formula	symmetry	case	method	remark	lowest optical phonon at the zone centre (negative if imaginary) [cm⁻¹]
InRh₂Mn	P4/mmm	-2% equibiaxial strain in (001)	r2SCAN	-	141.4
PbGe11	C222	-	GFN1-xTB (tight binding)	-	40.69
Li₃AsSe₄	P4̄3m	-	BEEF-vdW	-	100.7
La4CuAg5	Amm2	-	PET-MAD-S 1.6 (machine-learned potential)	-	31.53
Ga₆AsP₅	C222	-	PET-MAD-S 1.6 (machine-learned potential)	-	88.22
La3ScPt4	P4/mmm	-	r2SCAN	-	23.06
Hf₅Se₃S	Cm	-	MACE-MPA-0 (machine-learned potential)	-	70.95
Pt₈Fe₃	C2/m	-	PBEsol	-	62.08
Fe₂PbCl₆	P3̄1m	-	PBEsol	-	37.03
Li₂SiSeO₆	R3	-	PBE0+SOC	-	273.3
GaZnAg₆	P4/mmm	-	HSE06	-	67.71
MgCu₂GeTe₄	I4̄	-	MACE-MPA-0+D3(BJ) (machine-learned potential)	-	45.57
VCuGa2	P4/mmm	-	optB88-vdW	-	143.4
PtCoIrTi	F4̄3m	-	PBEsol	-	75.75
Pd₄Nb₃	I4/mmm	-	MACE-MPA-0 (machine-learned potential)	-	68.61
VIr₂HfO₈	C222	-	PET-OMat-S (machine-learned potential)	-	-190.6
Au₅PtPdFe	Pmm2	-	EAM (force field)	not the ground state	63.92
Fe3TlGe2	P6/mmm	-	PET-OMat-S (machine-learned potential)	not the ground state	60.61
MgZnTe2O8	P2	-	CHGNet 0.3.0 (machine-learned potential)	-	90.43
Cd₂SrAs₂	P3̄m1	ε = +1.6% along [0001], all other strain components zero	r2SCAN	-	59.94
α-cristobalite GeO₂	-	-	r2SCAN	-	71.57
IrCo₄Ti	F4̄3m	-	PBEsol	-	107.4
Pd7In	I4/mmm	-	MACE-MPA-0 (machine-learned potential)	-	92.61
AlCoCr₆	P4/mmm	-	SevenNet-l3i5 (machine-learned potential)	-	36.83